GGA-PBEsol gives ScTiHf2Pd12 in I4/mmm a theoretical band gap of 0.00 eV. GGA-PBEsol predicts that Z-phase NbCrN (uniaxial [110] strain of +1%) has a theoretical band gap of 0.00 eV. MS0 predicts that rhombohedral BaMgSeSO8 in R3 (at 2.5 GPa) has a theoretical band gap of 5.25 eV. HSE06+D3 predicts that triclinic C28H12F4N4O2S2 in P-1 (at 1 GPa) has a theoretical band gap of 0.76 eV. PBE0 gives orthorhombic zirconium germanate in Cmmm a theoretical band gap of 3.62 eV. r²SCAN predicts that orthorhombic Lu3Sc3Al2N in Fmm2 has a theoretical band gap of 0.00 eV. PBEsol+SOC predicts that USSe in Pnma (+1% uniaxial strain along [100]) has a theoretical band gap of 0.00 eV. GGA-PBEsol predicts that trigonal Ru5Ni2Sn4 in P3m1 has a theoretical band gap of 0.00 eV. HSE predicts that Co3Pd in Pmmn has a theoretical band gap of 0.00 eV. DFT-LDA predicts that orthorhombic Ba2ZnMg in Imm2 (lattice fixed to that of Ba2ZnAl) has a theoretical band gap of 0.00 eV. HSE gives monoclinic Sn3GeTe4 in P2/c (under uniaxial strain of +3% in the [001] direction, other dimensions fixed) a theoretical band gap of 0.37 eV. CAM-B3LYP predicts that tetragonal Ga2TeSe4 in I4/m (uniaxial [001] strain of +1%) has a theoretical band gap of 4.82 eV. HISS predicts that orthorhombic HfTi2Ga4 in Immm has a theoretical band gap of 0.00 eV. SOGGA predicts that ScNb2O6 in P21 (+2% uniaxial strain along [100]) has a theoretical band gap of 0.00 eV. GGA-PBEsol gives monoclinic Cd5BeS3Te3 in Cm a theoretical band gap of 0.76 eV. r²SCAN predicts that antiferroelectric PZO (+3% equibiaxial strain in (001), other strain components zero) has a theoretical band gap of 3.34 eV. HSE gives orthorhombic Sc3Ga in Immm a theoretical band gap of 0.00 eV. HSE gives BaSr2Ti3O9 in P4/mmm (+1% biaxial strain in the (100) plane) a theoretical band gap of 3.21 eV. BLYP predicts that tetragonal CaAgO2 in P4/mmm has a theoretical band gap of 0.00 eV. HSE gives rhombohedral RbAlBiH in R3m a theoretical band gap of 1.27 eV. HSE gives trigonal ZrHfSnSe6 in P3m1 a theoretical band gap of 1.07 eV. CAM-B3LYP gives Si2GeC3 in Cm (remark: doubtful: the k-mesh, or the interpolation on it, may be too coarse) a theoretical band gap of 7.72 eV. r2SCAN+D3(BJ) gives triclinic C14H16N2O6 in P-1 (at 8 GPa) a theoretical band gap of 1.58 eV. TASK gives hexagonal HgSnSeTe in P63mc (at 4.5 GPa) a theoretical band gap of 0.18 eV. HSE06+D3 gives monoclinic PS3F in Pc (+2.4% equibiaxial strain in (100)) a theoretical band gap of 3.39 eV. r²SCAN gives orthorhombic Sc3AsSeS in Imm2 (-1% equibiaxial strain in (001)) a theoretical band gap of 0.00 eV. HSE gives monoclinic potassium tetrachloroplumbate(II) in C2/m (lattice fixed to that of Rb2PbCl4) a theoretical band gap of 4.23 eV. HSE predicts that trigonal In2AlP2As in P3m1 has a theoretical band gap of 1.40 eV. MS-PBEl gives monoclinic YbPt5 in Cm (remark: 4f levels left out) a theoretical band gap of 0.00 eV. MS-B86bl gives hexagonal Hf3Ni3Ge2Si in P-62m (+2.4% equibiaxial strain in (10-10)) a theoretical band gap of 0.00 eV. HSE predicts that orthorhombic LiAgHgTaTe4 in P222 has a theoretical band gap of 0.00 eV. PBEsol+DMFT gives tetragonal CaNiO in P42/mmc a theoretical band gap of 0.55 eV.